Calculated properties

r²SCAN with independent particles and HSE06's gap, where absorption reaches 1 per μm gives MgGa2SnN4 [I-42m] (gap: HSE06, wavelength: 532, thickness: 500) a photon energy at which absorption reaches 1 per μm of 2.46 eV. r²SCAN with independent particles and HSE06's gap, where absorption reaches 1 per μm gives alpha-cristobalite GeO2 [P41212] (remark: 0.45 eV above the gap) a photon energy at which absorption reaches 1 per μm of 5.90 eV. r²SCAN+U with independent particles and r²SCAN+U's gap, where absorption reaches 1 per μm predicts that monoclinic Fe7Ti3O15 [Cc] has a photon energy at which absorption reaches 1 per μm of 1.12 eV. r²SCAN+U with independent particles and r²SCAN+U's gap, where absorption reaches 1 per μm predicts that monoclinic CaCuV2O7 [P2/c] (remark: by direct transitions alone, 0.11 eV above the indirect gap) has a photon energy at which absorption reaches 1 per μm of 2.32 eV. r²SCAN+U with independent particles and r²SCAN+U's gap, where absorption reaches 1 per μm gives monoclinic Ga4V2O9 [C2/m] (gap: own, wavelength: 589, thickness: 30) a photon energy at which absorption reaches 1 per μm of 1.80 eV. r²SCAN with independent particles and HSE06's gap, where absorption reaches 1 per μm gives trigonal ordered CdTe0.5S0.5 [P3m1] a photon energy at which absorption reaches 1 per μm of 1.06 eV. r²SCAN with independent particles and HSE06's gap, where absorption reaches 1 per μm predicts that trigonal SrZn7O8 [P3m1] (gap: HSE06, wavelength: 532, thickness: 500) has a photon energy at which absorption reaches 1 per μm of 2.69 eV. r²SCAN with independent particles and HSE06's gap, where absorption reaches 1 per μm gives PdPS [Pbcn] (gap: HSE06, wavelength: 1550, thickness: 500) (remark: by direct transitions alone, 0.20 eV above the indirect gap) a photon energy at which absorption reaches 1 per μm of 2.00 eV. r²SCAN with independent particles and G0W0's gap, where absorption reaches 1 per μm gives orthorhombic Tl3F5 [Pnma] (gap: G0W0, wavelength: 589, thickness: 500) (remark: 0.34 eV above the gap) a photon energy at which absorption reaches 1 per μm of 5.03 eV. r²SCAN with independent particles and HSE06's gap, where absorption reaches 1 per μm gives tetragonal KAg2AsO4 [I-42m] (gap: HSE06, wavelength: 589, thickness: 500) (remark: by direct transitions alone, 1.01 eV above the indirect gap) a photon energy at which absorption reaches 1 per μm of 2.89 eV. an independent-particle absorption spectrum (r²SCAN, shifted to HSE06's gap) predicts that tetragonal ordered ZnTe0.875Se0.125 [P-42m] has a photon energy at which absorption reaches 1 per μm of 2.25 eV, a long-wave birefringence by independent particles of 0.001, a spread of the onset of absorption between polarisations of 0.00 eV, a long-wave refractive index by independent particles of 2.70, an electronic permittivity by independent particles of 7.27 and a limiting solar efficiency of a film 100 nm thick of 9.4 %. r²SCAN+U with independent particles and r²SCAN+U's gap, where absorption reaches 1 per μm predicts that pseudobrookite Fe2TiO5 has a photon energy at which absorption reaches 1 per μm of 2.71 eV. r²SCAN with independent particles and r²SCANh's gap, where absorption reaches 1 per μm gives SrTi2O5 [Pnma] (gap: own, wavelength: 589, thickness: 500) (remark: by direct transitions alone, 0.18 eV above the indirect gap) a photon energy at which absorption reaches 1 per μm of 4.55 eV. r²SCAN+U with independent particles and HSE06's gap, where absorption reaches 1 per μm gives triclinic Fe7O4(PO4)4 [P-1] (gap: HSE06, wavelength: 589, thickness: 200) a photon energy at which absorption reaches 1 per μm of 1.67 eV. r²SCAN with independent particles and HSE06's gap, where absorption reaches 1 per μm predicts that Ba2Si3O8 [P21/c] (gap: HSE06, wavelength: 589, thickness: 500) (remark: 0.64 eV above the gap) has a photon energy at which absorption reaches 1 per μm of 7.01 eV. r²SCAN+U with independent particles and r²SCAN+U's gap, where absorption reaches 1 per μm predicts that Ca2TiWO6 [P21/c] (remark: by direct transitions alone, 0.52 eV above the indirect gap) has a photon energy at which absorption reaches 1 per μm of 1.43 eV. an independent-particle absorption spectrum (r²SCAN, shifted to HSE06's gap) predicts that GdNbO4 [C2/c] (remark: by direct transitions alone, 0.13 eV above the indirect gap) has a photon energy at which absorption reaches 1 per μm of 5.37 eV. r²SCAN+rVV10 with independent particles and HSE06's gap, where absorption reaches 1 per μm gives tetragonal Sr2Cu2CoO2Se2 [I4/mmm] (gap: HSE06, wavelength: 193, thickness: 500) a photon energy at which absorption reaches 1 per μm of 2.41 eV. r²SCAN with independent particles and HSE06's gap, where absorption reaches 1 per μm predicts that orthorhombic BaGe2O5 [Pbam] (remark: by direct transitions alone, 0.74 eV above the indirect gap) has a photon energy at which absorption reaches 1 per μm of 3.70 eV. r²SCAN with independent particles and HSE06's gap, where absorption reaches 1 per μm predicts that K2NiF4-type Ba2PbO4 (gap: HSE06, wavelength: 589, thickness: 500) (remark: by direct transitions alone, 0.66 eV above the indirect gap) has a photon energy at which absorption reaches 1 per μm of 2.98 eV. r²SCAN+U with independent particles and r²SCAN+U's gap, where absorption reaches 1 per μm gives Al2VO5 [Cmcm] (remark: by direct transitions alone, 0.77 eV above the indirect gap) a photon energy at which absorption reaches 1 per μm of 1.46 eV. r²SCAN with independent particles and HSE06's gap, where absorption reaches 1 per μm predicts that scheelite-type CaMoO4 [I41/a] has a photon energy at which absorption reaches 1 per μm of 5.33 eV. r²SCAN with independent particles and HSE06's gap, where absorption reaches 1 per μm predicts that Bi2Si3O9 [P63/m] (remark: 0.68 eV above the gap) has a photon energy at which absorption reaches 1 per μm of 5.95 eV. r²SCAN with independent particles and HSE06's gap, where absorption reaches 1 per μm gives brookite (TiO2) (remark: 0.40 eV above the gap) a photon energy at which absorption reaches 1 per μm of 4.31 eV. r²SCAN with independent particles and HSE06's gap, where absorption reaches 1 per μm gives jeppeite (K2Ti6O13) [C2/m] (gap: HSE06, wavelength: 589, thickness: 500) (remark: by direct transitions alone, 0.07 eV above the indirect gap) a photon energy at which absorption reaches 1 per μm of 4.61 eV. r²SCAN with independent particles and HSE06's gap, where absorption reaches 1 per μm gives monoclinic Mg2ZnTe3 [Cc] (gap: own, wavelength: 589, thickness: 500) a photon energy at which absorption reaches 1 per μm of 2.89 eV. r²SCAN+rVV10 with independent particles and HSE06's gap, where absorption reaches 1 per μm gives KGa3 [I-4m2] (remark: by direct transitions alone, 0.11 eV above the indirect gap) a photon energy at which absorption reaches 1 per μm of 0.66 eV. r²SCAN with independent particles and HSE06's gap, where absorption reaches 1 per μm gives tetragonal LiAlTe2 [I-42d] (remark: 0.56 eV above the gap) a photon energy at which absorption reaches 1 per μm of 3.64 eV. r²SCAN with independent particles and HSE06's gap, where absorption reaches 1 per μm predicts that Pb3(BO3)2 [P-1] (remark: by direct transitions alone, 0.14 eV above the indirect gap) has a photon energy at which absorption reaches 1 per μm of 3.40 eV. r²SCAN with independent particles and HSE06's gap, where absorption reaches 1 per μm predicts that trigonal ordered MoTe0.5Se1.5 [P3m1] (remark: by direct transitions alone, 0.58 eV above the indirect gap) has a photon energy at which absorption reaches 1 per μm of 1.73 eV. r²SCAN+U with independent particles and r²SCAN+U's gap, where absorption reaches 1 per μm gives ScV2O6 [Cm] a photon energy at which absorption reaches 1 per μm of 1.01 eV. r²SCAN+rVV10 with independent particles and HSE06's gap, where absorption reaches 1 per μm gives chalcostibite CuSbS2 [Pnma] (gap: HSE06, wavelength: 589, thickness: 500) (remark: by direct transitions alone, 0.11 eV above the indirect gap) a photon energy at which absorption reaches 1 per μm of 1.73 eV.